tetragonal Mo₃Ag (space group P4/mmm, #123) / LDA / density of states N(E) averaged over approximately EF ± 0.2 eV 0.928 states/eV per atom / avg. Fermi velocity vF 3.480 10⁵ m/s
B2 GaRu (space group Pm-3m, #221) / r2SCAN / density of states N(E) averaged over approximately EF ± 0.2 eV 0.850 states/eV per atom / avg. Fermi velocity vF 4.975 10⁵ m/s / orientationally averaged unscreened plasma frequency 7.588 eV / orientation-averaged ρλ product 5.856 10⁻¹⁶ Ω m²
trigonal InAg₂Au (space group P-3m1, #164) / PBEsol (remark: doubtful) / density of states N(E) averaged over approximately EF ± 0.2 eV 0.348 states/eV per atom / avg. Fermi velocity vF 8.855 10⁵ m/s
L12 Pd₃Ti, +1.6% uniaxial strain along [001] / PBEsol (remark: doubtful) / density of states N(E) averaged over approximately EF ± 0.2 eV 0.323 states/eV per atom
Sn2CuIn (space group P-6m2) / PBE / density of states N(E) averaged over approximately EF ± 0.2 eV 0.416 states/eV per atom
Laves phase Bi₂K / PBEsol (remark: doubtful) / density of states N(E) averaged over approximately EF ± 0.2 eV 0.298 states/eV per atom
rock-salt ScS (space group Fm-3m, #225) / r2SCAN / density of states N(E) averaged over approximately EF ± 0.2 eV 0.515 states/eV per atom / avg. Fermi velocity vF 7.507 10⁵ m/s
tetragonal VTi₂CN₂ (space group I4mm, #107), on the lattice of Ti2HfCN2 / PBE / density of states N(E) averaged over approximately EF ± 0.2 eV 0.521 states/eV per atom